Simulation summary

Task: estimate the r2SCAN on HSE06 geometries result for a pair made of O at the C position and Ti at the Si position in 4H-silicon carbide (4H polytype, charge -1, spin 1/2, on the hexagonal site of C and the quasi-cubic site of Si, about Cs symmetry, nucleus: Si with 4 C at 1.84 to 1.91 Å, 3.34 Å from the atom with the most spin, mean of 2 alike) (remark: the isotropic part lacks core polarization).
Answer: isotropic ²⁹Si hyperfine parameter A_iso -16.1 MHz and anisotropic part b of the silicon-29 hyperfine interaction (where A∥ = a + 2b) -0.54 MHz